Simulation summary

the RPA on formation and cohesion (on r²SCAN's orbitals) gives monoclinic Ca1 H2 O2 (space group P2_1/c, #14) a cohesive energy in the random-phase approximation of 4.22 eV/atom and a random-phase-approximation (RPA) formation energy of -1.99 eV/atom. Experimentally, Ca1 H2 O2 (P-3m1) has a cohesive energy of 2097.9 kJ/mol (298.15 K, enthalpy of atomisation at 298 K) and a formation enthalpy of -987 kJ/mol (298 K). the RPA on formation and cohesion (on r²SCAN's orbitals) predicts that tetragonal Ba2 Ca2 O1 P2 (space group I4/mmm, #139) has a cohesive energy in the random-phase approximation of 4.14 eV/atom and a random-phase-approximation (RPA) formation energy of -1.87 eV/atom. r²SCAN gives orthorhombic B2 Co1 W2 (space group Immm, #71) a net spin moment of 0.00 μB/atom. rev-vdW-DF2 predicts that monoclinic As1 In1 S3 (space group Cm, #8) has a theoretical density of 4.37 g/cm^3 and an energy relative to competing phases of 8 meV atom⁻¹. diffusion Monte Carlo on cohesion (with LDA's fixed nodes) gives SiPN3 (space group P21) an E_coh (DMC) of 5.309 eV/atom. r²SCAN predicts that rhombohedral Cd3 In1 Y4 (space group R-3m, #166) has a K0 of 62 GPa. r²SCAN gives monoclinic Ba1 Na2 O6 Si2 (space group P2_1, #4) a K0 of 62 GPa. the RPA on the bulk modulus (on r²SCAN's orbitals) gives tetragonal Cd2 Cu1 Ga1 Te4 (space group I-4, #82) a bulk modulus K calculated within the RPA of 51.8 GPa. r²SCANh gives orthorhombic O4 Ti2 V1 (space group Fdd2, #43) a net spin moment of 0.14 μB/atom. r²SCAN gives hexagonal Ca2 Ge3 Zn1 (space group P6_3/mmc, #194) a net spin moment of 0.00 μB/atom. r²SCAN+U+rVV10 predicts that orthorhombic Cu2 Mo1 O4 (space group Fddd, #70) has an enthalpy of formation of -1.23 eV/atom. r²SCAN gives hexagonal Ge1 Mo2 Ni3 (space group P6_3/mmc, #194) a theoretical density of 9.81 g/cm^3, an energy relative to competing phases of -16 meV atom⁻¹, an atomisation energy per atom of 5.03 eV/atom and an electronic density of states at the Fermi level N(EF) of 0.69 per eV per atom. r²SCAN predicts that hexagonal Hf1 Ni2 Sb1 (space group P6_3/mmc, #194) has an average volume per atom of 15.6 Å^3/atom. HSE06+D3 gives triclinic C7H2N2S2F3 (space group P-1, #2) an enthalpy of formation of -0.23 eV/atom. r²SCAN predicts that rhombohedral Ba2 Cs2 O3 (space group R-3m, #166) has a calculated band gap of 1.45 eV. r²SCAN predicts that a (0001)-oriented surface of trigonal Ir3 Si2 (space group P-3m1, #164) has an E_vac − EF of 5.23 eV. r²SCAN predicts that Ga8O5(BO4)(BO3)3 (space group Cm) has a net spin moment of 0.00 μB/atom. G0W0 from r²SCAN (with r²SCAN's spin-orbit coupling added) gives orthorhombic Al1 Ba4 O8 Sb1 (space group Cmmm, #65) a calculated direct QP gap (G₀W₀+SOC) of 5.08 eV and a smallest vertical gap minus band gap by single-shot GW including spin-orbit effects of 0.00 eV. r²SCAN gives the (011) surface of K2ZrO3 (space group Pnma) a surface energy γ of 0.42 J/m2. G0W0 with spin-orbit coupling gives Ca2ScNbO6 (space group P21/c) a calculated band gap of 5.42 eV. r²SCAN+U gives rhombohedral Cd1 Ni2 O6 Te1 (space group R3, #146) a K0 of 163 GPa. r²SCAN gives hexagonal Ge1 Ho1 Li1 (space group P-62m, #189) (remark: 4f levels left out) a calculated band gap of 0.00 eV. r²SCAN+rVV10 predicts that monoclinic Cl2 Ho1 I1 (space group C2/m, #12) has a K0 of 14 GPa. r²SCAN gives trigonal Cr2 Mg3 S6 (space group P-31c, #163) an average volume per atom of 17.7 Å^3/atom.